Computed values

Q: What does r2SCAN+rVV10 give for the reaction Ta-N + H2 → Ta-H + H-N of one molecule with one Ta-N bond in amorphous-phase Ta3N5 (single representative site, r(Ta–N) = 2.01 Å, 6 N on the attacked Ta, 4 Ta on the leaving N, angles to the bond 87°/94°/152°) (remark: a learned potential made the glass)?
A: The ZPE correction to the energy of the reactant complex (relative to the isolated molecule and pristine glass) is 0.13 eV.

Q: What does r2SCAN+rVV10 give for the reaction Ge-O + HBr → Ge-Br + H-O of one molecule with one Ge-O bond in amorphous GeO2 (at one 1.74 Å bond picked for a low product, with the attacked Ge bonded to 4 O, and the leaving O to 2 Ge at an angle of 136° to the bond) (remark: a learned potential made the glass)?
A: The ZPE correction to the energy of the reactant complex (relative to the isolated molecule and pristine glass) is 0.04 eV.

Q: What does r2SCAN+rVV10 give for the reaction Hf-O + H2S → Hf-SH + H-O of one molecule with one Hf-O bond in amorphous-phase HfSiO4 (for one 2.07 Å bond chosen as representative, with 6 O around the Hf under attack and 1 Si plus 2 Hf around the leaving O, at 100° and 141° to the bond) (remark: a learned potential made the glass)?
A: The ZPE correction to the energy of the reactant complex (relative to the isolated molecule and pristine glass) is 0.15 eV.

Task: estimate the r2SCAN+rVV10 result for the reaction Zn-O + H2 → Zn-H + H-O of one molecule with one Zn-O bond in amorphous-phase Zn2SiO4 (for one 1.87 Å bond chosen as representative, with 4 O around the Zn under attack and 1 Si plus 2 Zn around the leaving O, at 111° and 127° to the bond) (remark: a learned potential made the glass).
Answer: ZPE correction to the energy of the reactant complex (relative to the isolated molecule and pristine glass) 0.12 eV

Task: estimate the r2SCAN+rVV10 result for the reaction Si-H + HBr → Si-Br + H2 of one molecule with one Si-H bond in hydrogenated amorphous silicon carbide (SiC:H) with 42% H (modelled as Si40C44H60) (at one 1.49 Å bond picked as typical, with the attacked Si bonded to 2 H and 2 C, and the leaving H to 1 Si) (remark: the glass is a bond-switching model).
Answer: ZPE correction to the energy of the reactant complex (relative to the isolated molecule and pristine glass) 0.04 eV, ZPE of the transition state minus that of the free gas and the empty glass 0.01 eV and ΔZPE of reaction (free gas + empty glass → reacted glass + gas-phase by-product) -0.09 eV

Q: What does r2SCAN+rVV10 give for the reaction Si-O + HBr → Si-Br + H-O of one molecule with one Si-O bond in amorphous Si4O5N2 (at one 1.64 Å bond picked as typical, with the attacked Si bonded to 3 O and 1 N, and the leaving O to 2 Si at an angle of 117° to the bond) (remark: a learned potential made the glass)?
A: The ZPE correction to the energy of the reactant complex (relative to the isolated molecule and pristine glass) is 0.07 eV and the reaction-energy zero-point correction ΔZPE (free gas and pristine glass as reference) is 0.15 eV.

Task: estimate the r2SCAN+rVV10 result for the reaction Ge-S + H2S → Ge-SH + H-S of one molecule with one Ge-S bond in amorphous-phase GeS2 (for cleavage of one 2.14 Å bond selected for a low transition-state energy, where the attacked Ge has 3 S neighbors and the departing S has 2 Ge neighbors, with an Ge–S–Ge angle of 100°) (remark: a learned potential made the glass).
Answer: ZPE correction to the energy of the reactant complex (relative to the isolated molecule and pristine glass) 0.09 eV

Q: What does r2SCAN+rVV10 give for the reaction Al-N + H2S → Al-SH + H-N of one molecule with one Al-N bond in amorphous-phase AlN (at one 1.81 Å bond picked for a low transition state and for a low product, with the attacked Al bonded to 4 N, and the leaving N to 4 Al at angles of 86°, 109° and 126° to the bond) (remark: a learned potential made the glass; other bonds change too)?
A: The ZPE correction to the energy of the reactant complex (relative to the isolated molecule and pristine glass) is 0.14 eV.

Task: estimate the r2SCAN+rVV10 result for the reaction Si-Si + HCl → Si-Cl + H-Si of one molecule with one Si-Si bond in amorphous SiO_x network with stoichiometry x = 1.5 (represented by Si44O66) (at one 2.38 Å bond selected for low transition-state energy, attacked Si coordinated by 3 O and 1 Si, leaving Si by 2 O and 2 Si, its other bonds at 108°, 108° and 115° to the breaking bond) (remark: the glass is a bond-switching model).
Answer: ZPE correction to the energy of the reactant complex (relative to the isolated molecule and pristine glass) 0.05 eV and reaction-energy zero-point correction ΔZPE (free gas and pristine glass as reference) 0.12 eV

Q: What does r2SCAN+rVV10 give for the reaction Si-C + HBr → Si-Br + H-C of one molecule with one Si-C bond in Si40O40N18C10H14 model of amorphous SiOCN with 11 at.% hydrogen (local environment of one typical 1.88 Å bond: 2 O, 1 N and 1 C around the attacked Si, 2 H and 2 Si around the departing C, with angles of 106°, 106° and 129° to the bond at the latter) (remark: the glass is a bond-switching model)?
A: The ZPE correction to the energy of the reactant complex (relative to the isolated molecule and pristine glass) is 0.04 eV and the reaction-energy zero-point correction ΔZPE (free gas and pristine glass as reference) is 0.19 eV.

Q: What does r2SCAN+rVV10 give for the reaction Si-N + HCl → Si-Cl + H-N of one molecule with one Si-N bond in hydrogenated a-SiCN containing 21 atom % H (Si46N32C26H28 supercell) (at one 1.79 Å Si–N bond selected for a low-energy product, attacked Si coordinated by 1 H and 3 N, leaving N by 3 Si at 89° and 120° to that bond) (remark: the glass is a bond-switching model; this glass's gap and easiest reactions may be those of defects)?
A: The ZPE correction to the energy of the reactant complex (relative to the isolated molecule and pristine glass) is 0.05 eV and the reaction-energy zero-point correction ΔZPE (free gas and pristine glass as reference) is 0.16 eV.

Q: What does r2SCAN+rVV10 give for the reaction Sr-O + NH3 → Sr-NH2 + H-O of one molecule with one Sr-O bond in amorphous-phase SrTiO3 (at one 2.5 Å bond picked as typical, with the attacked Sr bonded to 8 O, and the leaving O to 1 Ti and 4 Sr at angles of 87°, 95°, 104° and 105° to the bond) (remark: a learned potential made the glass; other bonds change too)?
A: The ZPE correction to the energy of the reactant complex (relative to the isolated molecule and pristine glass) is 0.14 eV.

Task: estimate the r2SCAN+rVV10 result for the reaction Si-Si + H2 → Si-H + H-Si of one molecule with one Si-Si bond in Si-rich a-SiN:H with 13 at.% H (Si52N56H16 model) (at one 2.37 Å bond picked as typical, with the attacked Si bonded to 2 N and 2 Si, and the leaving Si to 1 H, 2 N and 1 Si at angles of 100°, 114° and 119° to the bond) (remark: the glass is a bond-switching model).
Answer: ZPE correction to the energy of the reactant complex (relative to the isolated molecule and pristine glass) 0.06 eV and reaction-energy zero-point correction ΔZPE (free gas and pristine glass as reference) 0.19 eV

Q: What does r2SCAN+rVV10 give for the reaction C=C + NH3 → C(NH2)-CH of one molecule with one C=C bond in amorphous hydrogenated carbon (a-C:H) containing 36 at.% hydrogen (C96H54 model) (typical 1.32 Å C=C double bond, with 3 C on the attacked C and 3 C on the other C at 116° and 126° to it) (remark: the glass is a bond-switching model)?
A: The ZPE correction to the energy of the reactant complex (relative to the isolated molecule and pristine glass) is 0.06 eV, the ZPE of the transition state minus that of the free gas and the empty glass is -0.02 eV and the reaction-energy zero-point correction ΔZPE (free gas and pristine glass as reference) is 0.20 eV.

Task: estimate the r2SCAN+rVV10 result for the reaction Ge-Ge + HCl → Ge-Cl + H-Ge of one molecule with one Ge-Ge bond in amorphous-phase GeSe (one typical bond, r = 2.47 Å, attacked Ge with CN_Se = 2 and CN_Ge = 2, leaving Ge with CN_Se = 2 and CN_Ge = 2, leaving-atom angles to the bond 91°/102°/151°) (remark: a learned potential made the glass).
Answer: ZPE correction to the energy of the reactant complex (relative to the isolated molecule and pristine glass) 0.03 eV and reaction-energy zero-point correction ΔZPE (free gas and pristine glass as reference) 0.03 eV

Task: estimate the r2SCAN+rVV10 result for the reaction Nb-O + HBr → Nb-Br + H-O of one molecule with one Nb-O bond in amorphous-phase Nb2O5 (attack on Nb bonded to 7 O, cleaving one typical 1.94 Å bond to O that bridges 2 Nb at 166°) (remark: a learned potential made the glass).
Answer: ZPE correction to the energy of the reactant complex (relative to the isolated molecule and pristine glass) 0.07 eV